Calculated properties

Within optB88-vdW//r2SCAN+rVV10, MoO2Cl2 adsorbed on a full inhibitor layer of (diethylamino)trimethylsilane (bound by SiMe3(NEt2) + H* → SiC3H9* + C4H11N; 2.8 per nm²), less one molecule per cell, on amorphous SiO2 with 4.1 OH per nm² (1.45 nm² cell) (remark: not checked against measurements; one patch of a glass that a learned potential made; the slab has a lower form) is found to have a molecular adsorption energy (negative if bound) of -0.62 eV.